1. gaseous RuF2(OH), name: difluoro(hydroxo)ruthenium: binary-encounter-Bethe (BEB) theory on G0W0 levels//ωB97X-D3(BJ) (remark: not checked against measurements) electron-impact total ionization cross section (TICS) at 100 eV 9.79 Å², electron-impact total ionization cross section (TICS) at 200 eV 8.64 Å², electron-impact total ionization cross section (TICS) at 500 eV 5.55 Å², electron-impact total ionization cross section (TICS) at 1000 eV 3.49 Å²
2. tetragonal TiAlN2 (No. 141), V_Al–Cl complex, Cl with 6 N, 3 Ti and 1 Al nearest neighbours, one Ti moved onto an Al site (Ti_Al antisite): r²SCAN Cl vibrational energy ħω (lowest of three modes, frozen host lattice) 40 meV, ħω_2 of Cl in the frozen host (ω_1 ≤ ω_2 ≤ ω_3) 42 meV, highest of the three localised-mode energies of chlorine (frozen host) 53 meV
3. H interstitial near the amorphous HfO2/amorphous In2O3 interface, 3.2 Å deep in the amorphous In2O3 measured from interface #1, number of bonds: 1 to O for charge +1 e, 1 to In for charge -1 e: TASK (remark: one site in one model; shallow levels aren't counted) charge state stable throughout the band gap of amorphous In2O3 1 e
4. amorphous Ta3N5, reaction Ta-N + HCl → Ta-Cl + H-N of one molecule with one Ta-N bond, at one 2.12 Å bond picked as typical, with the attacked Ta bonded to 6 N, and the leaving N to 4 Ta at angles of 88°, 99° and 171° to the bond: rev-vdW-DF2 on r²SCAN+rVV10 geometries (remark: the same calculation in r2SCAN+rVV10 missed its lab check on reaction energies; a learned potential made the glass; other bonds change too; the search is unsure in glasses with a metal; the molecule splits at another bond first; the attacked bond doesn't fully break) energy of the product minus that of the free molecule plus the empty glass 1.56 eV